Simulation summary

a short-circuited Mo(110)/wurtzite Al0.67Sc0.33N(0001)/Mo(110) capacitor (8 cation planes thick, ordered alloy with zigzag chains of the rarer cation, bcc Mo strained to fit the film, single domain, with In in place of all the outermost cations at its top interface, polarized away from the top interface) was studied in LDA on r²SCAN+rVV10 geometries (remark: not checked against measurements; an interface reacted), where its out-of-plane electric field E_film (negative if opposed to the polarization P) equals -0.6 MV/cm.
AlH(CH3)2* → AlH(CH3)* + CH3* on Br-precovered (8.6 nm⁻²) Al/Sc-terminated Al3Sc(111) (1.16 nm² cell) was studied in harmonic transition-state theory on rev-vdW-DF2 (remark: this method missed its lab check on clean surfaces' barriers; an adsorbed state may be short-lived; no saddle, and the path may rise further), where its log10 of the reverse rate coefficient in s⁻¹ per surface site at 300 °C, for unit coverages of the reacting species equals 7.0.